When a neutral N interstitial in Hf4TiCrC4 (C2/m) (30-atom cell) is calculated with PBEsol, the density of states within about 0.4 eV of the Fermi level is 0.476 states/eV per atom.
When Sn substituting for In (site 3 of 5) in In5GaP2Sb4 (P1) (1 in 10) is calculated with PBEsol, the density of states within about 0.4 eV of the Fermi level is 0.171 states/eV per atom.
We ran PBEsol on an Au substitutional on Ni (Au_Ni) in CaNiGa₄ (Pmma) (1 in 4) and found that its density of states within about 0.4 eV of the Fermi level is 0.348 states/eV per atom.
We ran HSE06 on a neutral Pd-on-Sc antisite defect (Pd_Sc) in MgScPdNi (F4̄3m) (32-atom cell) and found that its density of states within about 0.4 eV of the Fermi level is 0.447 states/eV per atom.
We ran HSE06 on Se substituting for P in W3P (I-42m) (12.5% Se) and found that its density of states within about 0.4 eV of the Fermi level is 0.488 states/eV per atom.
We ran r2SCAN on Sc5GeSe2S3 (C2/m) and found that its density of states within about 0.4 eV of the Fermi level is 0.230 states/eV per atom, its shear modulus (Hill average) is 55.11 GPa, its Young's modulus (Hill average) is 134.0 GPa, its energy of mixing from Sc5GeSe5 and Sc5GeS5 in the C2/m structure is 12.58 meV/atom, its Poisson's ratio (Hill average) is 0.216 and its longitudinal speed of sound in a polycrystal is 6.151 km/s.
When a Sb substitutional on S (Sb_S) in Sc₂CS (P6₃/mmc) (1 in 8) is calculated with r²SCAN+SOC, the density of states within about 0.4 eV of the Fermi level is 0.109 states/eV per atom.
We ran HSEsol on Nb₃GaC₂ (P6₃/mmc) and found that its density of states within about 0.4 eV of the Fermi level is 0.199 states/eV per atom.
When Cr5BSi3 (P63/mcm) is calculated with HSE12, the density of states within about 0.4 eV of the Fermi level is 0.176 states/eV per atom, the spin polarisation near the Fermi level is -7.53 % and the largest spin moment on one atom is 2.168 μB.
We ran BLYP on TiNiAl₆ (C2) and found that its density of states within about 0.4 eV of the Fermi level is 0.412 states/eV per atom.
When a Mo substitutional on Hf (Mo_Hf) in Hf₂PSe₂ (R3̄m) (1 in 14) is calculated with rVV10, the density of states within about 0.4 eV of the Fermi level is 0.283 states/eV per atom.
We ran vdW-DF-C09 on Fe₂Ni₅ (R3̄m) and found that its density of states within about 0.4 eV of the Fermi level is 1.275 states/eV per atom, its spin polarisation near the Fermi level is -43.18 % and its largest spin moment on one atom is 2.367 μB.
We ran PBEsol on Si substituting for Ge in Sc4Ir7Ge6 (Im-3m) (1 in 12) and found that its density of states within about 0.4 eV of the Fermi level is 0.406 states/eV per atom.
We ran HSEsol on Hf₂Zr₄Pt₃AuNi₂Al₆ (Cm) and found that its density of states within about 0.4 eV of the Fermi level is 0.270 states/eV per atom.
When a Pb substitutional on Mg (Pb_Mg) in Mg₂Sc₃Cu (P4/mmm) (1 in 8) is calculated with MS0, the density of states within about 0.4 eV of the Fermi level is 0.791 states/eV per atom.
When a neutral Ta vacancy defect (Vac_Ta) in Ta₂PdC (R3̄m) (28-atom cell) is calculated with HSE06, the density of states within about 0.4 eV of the Fermi level is 0.393 states/eV per atom.
We ran LDA on a neutral S vacancy defect (Vac_S) (site 4 of 4) in NbWS₂Se₂ (Cm) (24-atom cell) and found that its density of states within about 0.4 eV of the Fermi level is 0.508 states/eV per atom.
We ran r²SCAN+SOC on a neutral V-on-Nb antisite in NbVMo2 (Fm-3m) (32-atom cell) and found that its density of states within about 0.4 eV of the Fermi level is 0.750 states/eV per atom.
When Hg substituting for Al (13-fold site) in Ti6Ir7Al16 (Fm-3m) (1 in 16) is calculated with TM, the density of states within about 0.4 eV of the Fermi level is 0.580 states/eV per atom.
We ran optB88-vdW on a Bi substitutional on Ge (Bi_Ge) (site 2 of 3) in IrGe₄ (P3₁21) (1 in 24) and found that its density of states within about 0.4 eV of the Fermi level is 0.216 states/eV per atom.
When a Ga substitutional on Sn (Ga_Sn) in D019 Ti₃Sn (1 in 6) is calculated with vdW-DF, the density of states within about 0.4 eV of the Fermi level is 1.201 states/eV per atom.
When PdCu6 (R-3m) is calculated with PBEsol, the density of states within about 0.4 eV of the Fermi level is 0.305 states/eV per atom.
We ran r²SCAN+rVV10 on Li substituting for Ti in B2 TiCo (Pm-3m) (1 in 16) and found that its density of states within about 0.4 eV of the Fermi level is 0.532 states/eV per atom, its spin polarisation near the Fermi level is 64.58 %, its net spin moment of the cell is 12.18 μB and its largest spin moment on one atom is 1.359 μB.
When a Sb substitutional on Ge (Sb_Ge) in SrMgIrGe₂ (I4̄m2) (1 in 10) is calculated with r²SCAN+SOC, the density of states within about 0.4 eV of the Fermi level is 0.499 states/eV per atom.